First-principles data

A free-standing 2D crystal of boron nitride [P6̄m2] (thickness 1 layer) was studied in DFT-LDA, where its energy of cleavage equals 0.16 J m-2.